First-principles data

| compound | system | theory | remark | result |
|---|---|---|---|---|
| bare TiN(100) | Mo(CO)6 adsorbed on a full inhibitor layer of ethanethiol (bound by EtSH → C2H5S* + ½ H2; 5.0 per nm²), less one molecule per cell,, 1.78 nm² cell | optB88-vdW//r²SCAN+rVV10 | not checked against measurements | molecular adsorption energy (negative if bound) -0.76 eV |
| amorphous HfO$_2$ with 6.7 OH·nm⁻² following the surface reaction O-H* + Ru(cymene)(chd) → O-Ru(cymene)(chd·H)* | H2 adsorbed, 1.19 nm² cell, gas at 10 Pa | transition-state theory on rev-vdW-DF2//r²SCAN+rVV10 | not checked against measurements; one patch of a glass that a learned potential made | log10 of the equilibrium fractional coverage by the intact molecule, ignoring reactions (250 °C) -8.1 |
| bare Ru(10-10) | reaction C5H14NSi* → CH2* + C4H12NSi* at a full inhibitor layer of (dimethylamino)trimethylsilane (bound by SiMe3(NMe2) → SiC5H14N* + ½ H2; 2.2 per nm²), 0.92 nm² cell | RPBE//r²SCAN+rVV10 | r2SCAN+rVV10 missed its lab check on layers' densities and losses; its electronic state is in doubt; r2SCAN+rVV10's magnetism here may be an artefact | activation barrier 0.21 eV |
| clean (111) surface of copper | reaction HfCp2Me2 → HfC11H13* + CH3* (HfCp2Me2 = bis(cyclopentadienyl)dimethylhafnium) at a full inhibitor layer of 3-hexyne (bound by hexyne → C6H9* + ½ H2; 2.7 per nm²), 1.48 nm² cell, gas at 10 Pa | transition-state theory on rev-vdW-DF2//r²SCAN+rVV10 | not checked against measurements; a higher saddle may lie on the way; a surface atom is drawn up, over an unknown barrier; an unconfirmed saddle; the product can fall back, so it assumes a further step that takes 1 s; with estimated vibrations | log10 of the net rate per site in s⁻¹, ignoring competing reactions (150 °C) -45.1; log10 of the net rate per site in s⁻¹, ignoring competing reactions (250 °C) -39.2; log10 of the net rate per site in s⁻¹, ignoring competing reactions (350 °C) -35.2 |
| a-SiO$_2$ (4.1 Si-CH$_3$/nm²) | bis(cyclopentadienyl)ruthenium adsorbed, 1.45 nm² cell | optB88-vdW//r²SCAN+rVV10 | not checked against measurements; one patch of a glass that a learned potential made; the slab may have a lower form | molecular adsorption energy (negative if bound) -0.68 eV |
| disordered RuO2 layer on Ru(0001), with 3.8 OH per nm² (a model of ruthenium's native oxide) | reaction O-H* + HfCpCl3 → O-HfCl3* + CpH (HfCpCl3 = trichloro(cyclopentadienyl)hafnium), 1.57 nm² cell | r²SCAN+rVV10 | a structure isn't fully relaxed; one patch of a glass that a learned potential made | H-C distance at the transition state (a bond that the reaction forms) 1.33 Å; Hf-O distance at the transition state (a bond that the reaction forms) 2.00 Å; O-H distance at the transition state (a bond that the reaction breaks) 1.31 Å; Hf-C distance at the transition state (a bond that the reaction breaks, shortest of 5) 2.59 Å; Hf-C distance at the transition state (a bond that the reaction breaks, longest of 5) 3.49 Å; lower bound on the transition state's imaginary frequency 1059 cm-1 |
| clean (110) surface of tungsten | reaction C4H11OSi* → CH3* + C3H8OSi* at a full inhibitor layer of methoxytrimethylsilane (bound by SiMe3(OMe) → SiC4H11O* + ½ H2; 2.7 per nm²), 1.48 nm² cell | transition-state theory on r²SCAN+rVV10 | this method missed its lab check on layers' densities and losses; other bonds change too; some of the layer's molecules broke further as it was packed; the products may lie far above their lowest places; with estimated vibrations | log10 of the reverse rate constant in s⁻¹ (250 °C) -14.4 |
| amorphous Si3N4 with 4.3 NH2 and 4.3 NH per nm² | reaction N-H* + Al(iBu)3 → N-Al(iBu)2* + isobutane (Al(iBu)3 = triisobutylaluminium), 2.33 nm² cell, gas at 10 Pa | transition-state theory on rev-vdW-DF2//r²SCAN+rVV10 | not checked against measurements; its edge-sharing tetrahedra may be unusually reactive; one patch of a glass that a learned potential made; the slab has a lower form | Arrhenius activation energy of desorption of the gaseous product (250 °C) 0.28 eV; log10 of the rate constant of desorption of the gaseous product in s⁻¹ (250 °C) 12.6 |
| clean distorted cubic-phase TaN(100) | reaction HfCp2Cl2 → Hf(C5H5)Cl2* + C5H5* (HfCp2Cl2 = dichlorobis(cyclopentadienyl)hafnium), 1.54 nm² cell | optB88-vdW//r²SCAN+rVV10 | not checked against measurements; a structure isn't fully relaxed; its electronic state is in doubt; the ideal slab's distortion is peculiar to this cell | reaction energy (from the separated reactants to the adsorbed products, with the surface annealed) -2.72 eV |
| amorphous Al$_2$O$_3$ surface with 7.2 OH per nm², after dissociative adsorption Ru(chd)(CO)$_3$ → Ru(chd)(CO)$_2$* + CO | reaction Ru(chd)(CO)2* + H2 → Ru(chd)(CO)(H2)* + CO, 1.11 nm² cell, gas at 10 Pa | transition-state theory on r²SCAN+rVV10 | not checked against measurements; one patch of a glass that a learned potential made; the ligand could probably leave far faster unaided; the slab has a lower form | log10 of the net rate per site in s⁻¹, ignoring competing reactions (150 °C) -16.5; log10 of the net rate per site in s⁻¹, ignoring competing reactions (250 °C) -12.4; log10 of the net rate per site in s⁻¹, ignoring competing reactions (350 °C) -9.6; log10 of the net rate per site in s⁻¹, ignoring competing reactions (450 °C) -7.5 |
| Si0.5Ge0.5(100), with OH on each dimer's Si and H on its Ge, on alternate sides of the row | reaction O-H* + Ru(EtCp)2 → O-Ru(EtCp)* + EtCpH (Ru(EtCp)2 = bis(ethylcyclopentadienyl)ruthenium), 1.22 nm² cell | HSE06-D3(BJ)//r²SCAN+rVV10 | r2SCAN+rVV10 missed its lab check on barriers; one random arrangement of the alloy | activation barrier (from the adsorbed state) 2.27 eV; transition-state energy (relative to the separated reactants) 1.19 eV |
| H/Si(100)-(2×1) (1 H per dimer atom) vs a-SiO$_2$ (OH density 4.1 nm⁻²) | initial uptake of MoOCl4 with no inhibitor, precursor at 10 Pa | transition-state theory on HSE06-D3(BJ)//r²SCAN+rVV10 (no better than guessing on published processes) | r2SCAN+rVV10 missed its lab check on sticking probabilities; first steps on ideal surfaces, not a film's selectivity; one patch of a glass that a learned potential made; the slab has a lower form; this approach missed its lab check on selectivity; uptake on H-terminated Si is rough | log10 of the uptake rate on H-terminated Si over that on SiO2 (250 °C) -1.9; log10 of the uptake rate on H-terminated Si over that on SiO2 (400 °C) -1.1; log10 of the uptake rate on H-terminated Si over that on SiO2 (550 °C) -0.7 |
| clean (0001) surface of cobalt | reaction Hf(NEtMe)4 → Hf(NEtMe)3* + NEtMe* (Hf(NEtMe)4 = tetrakis(ethylmethylamido)hafnium), 1.47 nm² cell, gas at 10 Pa | transition-state theory on optB88-vdW//r²SCAN+rVV10 | r2SCAN+rVV10 missed its lab check on sticking probabilities; crowded by its periodic images; from a constrained structure, not a true saddle; with estimated vibrations | log10 of the net rate per site in s⁻¹, ignoring competing reactions (150 °C) 4.1; log10 of the net rate per site in s⁻¹, ignoring competing reactions (250 °C) 4.1; log10 of the net rate per site in s⁻¹, ignoring competing reactions (350 °C) 4.0; log10 of the net rate per site in s⁻¹, ignoring competing reactions (450 °C) 1.8 |
| (NH$_2$ + H)/Si(100)-(2×1) (1 NH$_2$ and 1 H per dimer, all NH$_2$ on the same side of the row) | reaction [C4H9S]* + MoO2Cl2 → Cl* + [C4H9S]MoO2Cl at a full inhibitor layer of butanethiol (bound by BuSH + NH2* → C4H9S* + NH3; 3.4 per nm²), less one molecule per cell,, 1.18 nm² cell, gas at 10 Pa | transition-state theory on r²SCAN+rVV10 | not checked against measurements; with estimated vibrations | log10 of the prefactor of the reaction from the adsorbed state in s⁻¹ (400 °C) 10.7; log10 of the rate constant of the reaction from the adsorbed state in s⁻¹ (400 °C) 0.7 |
| amorphous WO3 with 4.1 OH per nm² (a model of tungsten's native oxide) | reaction O-H* + MoO2Cl2 → O-MoO2Cl* + HCl at a full inhibitor layer of butylphosphonic acid (bound by BuPO3H2 + OH* → PC4H10O3* + H2O; 1.4 per nm²), 1.46 nm² cell, gas at 10 Pa | transition-state theory on HSE06-D3(BJ)//r²SCAN+rVV10 | not checked against measurements; one patch of a glass that a learned potential made; with estimated vibrations | Arrhenius activation energy of desorption of the gaseous product (400 °C) 0.35 eV; log10 of the rate constant of desorption of the gaseous product in s⁻¹ (400 °C) 13.1 |
| clean (110) surface of molybdenum | reaction MoO2Cl2 → MoO2Cl* + Cl* at a full inhibitor layer of (dimethylamino)dimethyl(3,3,3-trifluoropropyl)silane (bound by SiMe2(C2H4CF3)(NMe2) → SiC7H15NF3* + ½ H2; 2.0 per nm²), 1.54 nm² cell, gas at 10 Pa | transition-state theory on rev-vdW-DF2//r²SCAN+rVV10 | not checked against measurements; an upper limit; the inhibitors move aside, over an unknown barrier; with estimated vibrations | log10 of the reaction probability per collision (400 °C) 0.0 |